Simulation summary

1. a-GeO2, reaction Ge-O + CH3OH → Ge-OCH3 + H-O of one molecule with one Ge-O bond, single typical site, bond length 1.76 Å, target Ge coordination: 4 O, leaving O coordination: 2 Ge, bond angle at O: 126°, molecule alongside but not yet reacted: r²SCAN+rVV10 (remark: a learned potential made the glass) distance of the departing oxygen atom from the attacked germanium atom 1.78 Å, distance from the molecule-derived O to the attacked Ge site 2.16 Å, O–H distance (O from the molecule, H the transferred atom) 0.98 Å, d(O_leaving–H_transferred) 2.93 Å